Calculated properties

Calculations on tetrakis(ethylmethylamido)hafnium adsorbed on a full inhibitor layer of butanethiol (bound by BuSH → C4H9* + S* + ½ H2; 2.7 per nm²) on bare W(110) (1.48 nm² cell) with r2SCAN+rVV10 (remark: not checked against measurements) yield an adsorption energy for molecular (undissociated) adsorption, negative if favourable of -1.10 eV.
With r2SCAN+rVV10, we obtain for tetragonal (P42/nmc) ZrO2 with Ge on 12.5% of the cation sites, with the dopants filling adjacent cation planes in turn, normal to the polar phase's a axis (stress-free, Zr28Ge4O64 cell) an effective coordination number of Ge of 4.7, a mean bond length at Ge sites of 1.849 Å, an effective coordination number of Zr of 6.6, a mean bond length at Zr sites of 2.145 Å, an effective coordination number of O of 3.0 and a mean bond length at O sites of 2.084 Å.
Calculations on a Ga atom (neighbours O at 1.85, 1.86 and 1.93 Å; H at 1.54 Å; nearest metal Ga at 2.86 Å; 1.54 Å from the defect) at interstitial H (charge -1; as H on metal; nearest metals Ga at 1.5 Å, Ga at 2.7 Å, In at 2.8 Å, Ga at 3.0 Å and Ga at 3.0 Å) in amorphous In-Ga-Zn-O (In:Ga:Zn = 1:2:1) with r2SCAN ΔSCF (remark: not checked against measurements; a learned potential made the glass; usually not the lowest form at this charge; includes a lasting rearrangement of the glass; without the cell's charged background, about 0.2 eV higher per unit of positive charge) yield a ΔBE(Ga 2p) relative to the Ga mean in the defect-free film of -0.59 eV.
With rev-vdW-DF2//r2SCAN+rVV10, we obtain for the reaction Hf* + 4 F* + 3 Ga(NMe2)3(g) → Hf vacancy + HfF(NMe2)3(g) + 3 GaF(NMe2)2(g) at a top Hf atom (originally bonded to 6 F) on HfF4 (100) (cell area 1.52 nm²) (remark: r2SCAN+rVV10 missed its lab check on which materials etch) an overall reaction energy per atom removed of 3.92 eV.
With r²SCAN, we obtain for an In atom (neighbours O at 2.06, 2.06, 2.11, 2.13 and 2.23 Å; H at 2.11 Å; nearest metal Zn at 3.11 Å; 2.11 Å from the defect) at interstitial H (charge 0; as H on metal; nearest metals In at 2.1 Å, In at 2.7 Å, In at 2.8 Å, Zn at 3.0 Å and In at 3.4 Å) in InGaZnO4 in a low-density amorphous state at 5.53 g/cm³ (remark: a learned potential made the glass; this method's Ga and In couplings were 30 to 70% too small in two measured radicals; the isotropic part lacks core polarization; this form is never the stable one in HSE06) a ¹¹⁵In isotropic hyperfine coupling constant of -259 MHz, a principal value of A(¹¹⁵In) with the smallest magnitude of -237 MHz, a ¹¹⁵In hyperfine interaction along the principal axis of second-strongest coupling of -268 MHz and a ¹¹⁵In hyperfine coupling tensor principal component (largest in magnitude) of -271 MHz.
Calculations on N on O's site in amorphous In-Ga-Zn oxide (In:Ga:Zn = 2:1:1) (at an O site originally bonded to Ga at 1.87 Å, In at 2.10 Å, In at 2.25 Å) with DD-PBE0 (remark: a learned potential made the glass; not checked against measurements, and a related check on crystals missed; one site in one model) yield a (1+/1-) defect level below the bottom of the conduction band of 0.95 eV and a (1+/1-) defect level above the top of the valence band of 2.25 eV.
With LAK on r2SCAN geometries, we obtain for an In atom (bonded to 5 O at 2.07 to 2.18 Å) (the lower in coupling of 2 such) in amorphous In-Ga-Zn-O (In:Ga:Zn = 3:1:2) (quenched structure 5, no defects) (remark: such values missed their lab check, which had only other elements; a learned potential made the glass) a ¹¹⁵In quadrupolar coupling constant C_Q of 152 MHz.
Calculations on a Ga atom (neighbours O at 1.89, 1.94, 1.99 and 2.04 Å; nearest metal Ga at 2.94 Å; 2.64 Å from the defect) with the most spin in its sphere at an O vacancy holding one H (charge 0; as H on metal; the missing O was bonded to 3 Ga; nearest metals Ga at 1.8 Å, Ga at 2.0 Å, Ga at 2.6 Å, Ga at 2.7 Å and Ga at 3.0 Å) in am-Ga2O3 with HSE06 on r2SCAN geometries (remark: not checked against measurements; a learned potential made the glass; it may ionize in a larger cell; this method's Ga and In couplings were 30 to 70% too small in two measured radicals; the isotropic part lacks core polarization; this form is never the stable one in HSE06) yield an isotropic hyperfine coupling a_iso of gallium-69 of 2914 MHz, a smallest-magnitude principal value of the ⁶⁹Ga hyperfine tensor of 2864 MHz, an intermediate-magnitude ⁶⁹Ga A-tensor principal component of 2868 MHz and a ⁶⁹Ga hyperfine principal value (largest in magnitude) of 3010 MHz.
Calculations on a N antisite on the Al site in wurtzite AlN (P63mc, No. 186) (charge -2, spin 1, about Cs symmetry, nucleus: Al with 4 N at 1.81 to 1.96 Å, 2.41 Å from the atom with the most spin) with r2SCAN on HSE06 geometries yield a ²⁷Al quadrupolar coupling constant of -10.2 MHz and an atomic spin population (Voronoi partitioning) of 0.014 electrons.
With PBE0-D3(BJ)//ωB97X-D3(BJ), we obtain for the gas-phase dissociative electron attachment e⁻ + RuF2(NH2) → RuF2⁻ + NH2 (remark: not checked against measurements; a ground state's spin is unsure) a thermochemical threshold at 0 K of 0.25 eV.
With r2SCAN-D4//PBE0-D3(BJ), we obtain for the gas-phase reaction SiCl3OC(CH3)(CHC(CH3)(O)) → SiCl3OC(CH3)(CHC(CH2)(O)) + H (remark: not checked against measurements) a ΔH_298K of reaction of 363.1 kJ/mol.
Calculations on a neutral missing Zr atom in hexagonal ZrB2 (P6/mmm, No. 191) with PBEsol on r2SCAN geometries (remark: not checked against measurements; may not be converged with the cell's size) yield an E_f (bulk Zr reference) of 5.71 eV.
With HSE, we obtain for interstitial Pd in alpha-Si3N4 (P31c) (remark: a lower state may be missing; this method missed its lab check on levels) a ZPL of the conduction-band-to-defect transition (initial charge state +1) of 4.04 eV, a Franck-Condon shift d_FC for capture of an electron by a center of charge +1 of 0.85 eV, an average phonon energy for electron capture in charge state +1 of 72 meV, a lower-bound estimate of the Huang–Rhys parameter S for electron trapping in charge state +1 of 11.9, a classical barrier for electron capture by multiphonon emission at a center of charge +1 of 2.96 eV and a peak photon energy emitted if electron capture by the +1 charge state is radiative of 3.18 eV.
Calculations on L12 Pt3Ag (Pm-3m, No. 221) (relaxed using the r2SCAN functional) with r2SCAN+SOC + Boltzmann transport with a constant mean free path (remark: not checked against measurements) yield an orbital contribution to the transverse MR ratio (3-axis avg., B·λ = 100 T·nm) of 2.0 %, an orbital contribution to the transverse MR ratio (3-axis avg., B·λ = 1000 T·nm) of 48 %, an orbital contribution to the longitudinal magnetoresistance at Bλ = 100 T nm, averaged over x, y and z of 0.89 % and an orbital contribution to the longitudinal magnetoresistance at Bλ = 1000 T nm, averaged over x, y and z of 19 %.
With CCSD(T)//PBE0-D3(BJ), we obtain for the gas-phase reaction Al(iPr-amd)(CH3)2 → Al(CH3CH(CH3)NC(CH2)NCH(CH3)CH3)(CH3) + CH4 (iPr-amd: N,N'-diisopropylacetamidinate) (remark: the same calculation in ωB97M-V missed its lab check on main-group barriers) a single-step activation enthalpy at 298 K of 257.0 kJ/mol.
With B2GP-PLYP-D3(BJ)//ωB97X-D3(BJ), we obtain for the gas-phase dissociation GaEtCl → GaEt + Cl (remark: not checked against measurements) a bond dissociation energy (BDE) at 0 K of 3.02 eV.
Calculations on the splitting of surface-bound Mo(NH2)Br3 into surface-bound Mo(NH2)Br2 and one bromine adatom on the (001) face of beta-Mo2N terminated by molybdenum and nitrogen with RPBE//rev-vdW-DF2 yield an activation energy (E_a) relative to the adsorbed reactant state of 0.49 eV.
With PBEsol ΔSCF on r2SCAN+rVV10 geometries, we obtain for a surface Ti atom (bonded to 6 O; 3.5 Å below the surface's top heavy atom; one of 4 alike) of hydroxylated tetragonal SrTiO3(001), SrO-ended, with 3.3 OH that bridge two Sr and 3.3 lattice OH per nm² (remark: its lab check passed, but had no case like this; the real surface's full reconstruction is left out; the surface is metastable, as it has a lower form; its calibration, in a metal, may not carry over; less sure for a transition metal in a compound) a Ti 2p3/2 XPS binding energy on the vacuum scale with single-line experimental calibration of 459.91 eV.
With DD-r2SCAN, we obtain for C in an interstitial position in alpha-Al2O3 (R-3c, No. 167) (μ_tot(q = +3) = 1 μB, μ_tot(q = +2) = 0 μB) (remark: the same atoms are lower as another defect) a ΔQ (+3/+2) of 3.37 amu^½ Å and a maximum displacement of any atom between the q = +3 and q = +2 geometries of 0.42 Å.
With LAK on r2SCAN geometries, we obtain for an O atom (bonded to 2 In and 1 Ga at 1.93 to 2.19 Å) in amorphous In-Ga-Zn-O (In:Ga:Zn = 2:1:3) (quenched structure 2, no defects) (remark: such values missed their lab check; a learned potential made the glass) a nuclear quadrupole coupling constant C_Q of ¹⁷O of 3.01 MHz.
With ωB97X-D3(BJ), we obtain for gaseous FeCpCl(CO)⁺ (quartet, cation of: carbonylchloro(cyclopentadienyl)iron) a minimum Fe–C distance between central atom and ligand of 2.002 Å, a longest centre–ligand distance r_max(Fe–C) of 2.224 Å, a Fe–Cl distance of 2.082 Å, an angle between the Fe–C and Fe–Cl bonds of 101 °, an angle subtended at Fe by C and the cyclopentadienyl ring centre of 121 ° and an angle subtended at Fe by Cl and the cyclopentadienyl ring centre of 138 °.
Calculations on an O atom (bonded to 2 In and 2 Zn; 3.24 Å from the defect) at an O vacancy holding one H (charge -1; as H on metal; the missing O was bonded to 2 In and 2 Zn; nearest metals In at 2.1 Å, Zn at 2.2 Å, Zn at 2.3 Å, In at 2.4 Å and In at 2.8 Å) in amorphous In-Ga-Zn-O (In:Ga:Zn = 4:2:3) with LAK on r2SCAN geometries (remark: such values missed their lab check; a learned potential made the glass; it may ionize in a larger cell; metals trap two of the electrons, and in HSE06 such forms are almost never as stable as charge +1) yield a nuclear quadrupole coupling constant C_Q of ¹⁷O of -1.48 MHz.
Calculations on a surface Ti atom (bonded to 3 O, and to O and C of the adsorbate; 0.7 Å above the adsorbate-free surface's top heavy atom) beside intact adsorbed hexafluoroacetylacetone (enol) on O-terminated TiN(111) (1 ML of O on the sites of the next N layer, with H on one third of the O atoms) (adsorbed at an areal density of 1.08/nm²) with r2SCAN+rVV10 (remark: an idealized termination; a bond of the surface opens) yield a shortest Ti–O bond of 1.81 Å, a Ti-O bond length (max) of 2.05 Å, a Ti(surface)-O(adsorbate) bond distance of 1.90 Å and a Ti(surface)-C(adsorbate) bond distance of 2.07 Å.
Calculations on the reaction PH2(tBu) → PH(tBu)* + H* (opening one of the surface's Si-Si bonds; PH2(tBu) = (tert-butyl)phosphine) on H/Si(100)-(2×1) at one H per dimer atom (1.18 nm² supercell, gas pressure 10 Pa) with transition-state theory on optB88-vdW//r2SCAN+rVV10 (remark: r2SCAN+rVV10 missed its lab check on sticking probabilities) yield an activation energy of the reaction from the adsorbed state, from the local Arrhenius slope at 250 °C of 1.07 eV, a log k (base 10, k in s⁻¹) for the surface reaction from the adsorbed state at 250 °C of 1.8, a log10 k_r (reverse reaction, k_r in s⁻¹) at 250 °C of 0.4 and a log10(forward TOF / s⁻¹) at 250 °C, without the back reaction of -6.8.